First-principles data

According to r2SCAN+D3(BJ)-ATM, a 2D slab of ClGaTe in No. 58 (layer count 1) has a cleavage energy of 0.21 J/m2.
According to MACE-MPA-0+D3(BJ) (machine-learned potential), a sheet of Bi2Te2S in R-3m (2 layers) has a cleavage energy of 0.42 J/m2.
According to rVV10, a 2D slab of tungsten disulfide in No. 194 (number of layers: 2) has a cleavage energy of 0.49 J/m2.
At the PBE+D3(BJ) level, a 2D slab of orthorhombic lead(II) oxide (number of layers: 3) shows a cleavage energy of 0.41 J/m2.
At the PBE+D3(BJ) level, a sheet of WMoSe4 in C2/m (2 layers) shows a cleavage energy of 0.59 J/m2.
At the rev-vdW-DF2 level, a 2D slab of boron nitride in No. 187 (number of layers: 2) shows a cleavage energy of 0.38 J/m2.
According to LDA, a 2D slab of yttrium monochloride in No. 166 (number of layers: 2) has a cleavage energy of 0.19 J/m2.
According to optB88-vdW, a 2D slab of TaWSe₄ (tantalum tungsten selenide) in No. 12 (number of layers: 2) has a cleavage energy of 0.43 J/m2.
At the PET-MAD-S 1.6+D3(BJ) (machine-learned potential) level, a 2D slab of FeOCl-type titanium nitride iodide (number of layers: 2) shows a cleavage energy of 0.36 J/m2.
At the PBE+D3(BJ) level, a 2D slab of 2H-SSeW (number of layers: 2) shows a cleavage energy of 0.64 J/m2.
According to PBE+D3(BJ), a sheet of LiO4I in I41/a (1 layer) has a cleavage energy of 0.37 J/m2.
According to MACE-MPA-0+D3(BJ) (machine-learned potential), a 2D slab of Hg₂O₄Si in No. 70 (number of layers: 2) has a cleavage energy of 0.70 J/m2.